Simulation summary

## orthorhombic vanadium aluminum boride V₂Al₂B (space group Amm2, no. 38)
LDA results
remark: doubtful: it includes the strain energy of another functional's geometry
mixing energy relative to V₂B₃ and V₂Al₃ in the Cmcm structure: 260.2 meV/atom